Computed values

Within DFT-PBEsol, a (10$\bar{1}$0)-oriented MgCd$_2$O$_3$ surface (space group P$\bar{3}$m1) (8.4 Å thick film) is found to have a vacuum work function of 5.0 eV.

a (101)-oriented dinickel boride surface (space group I4/mcm) (4.8 Å thick film) was studied in PBE+rVV10L, where its vacuum work function equals 5.0 eV.

a (110)-oriented NbNiSi surface (space group F$\bar{4}$3m) (9.9 Å thick film) was studied in DFT-r2SCAN, where its vacuum work function equals 4.6 eV.

Within DFT-PBEsol, the (001) surface of rock-salt InN (space group Fm-3m) (7.0 Å film) (remark: doubtful) is found to have a vacuum work function of 4.4 eV.